First-principles data

r2SCAN meta-GGA predicts that Ti at the Σ5 symmetric tilt grain boundary on the (310) plane with [001] tilt axis in fcc Ir (A = 0.94 nm² per solute) (remark: this method missed its lab check) has a lowest segregation energy, referenced to a substitutional site in bulk Ir (negative values favour segregation) of -0.24 eV.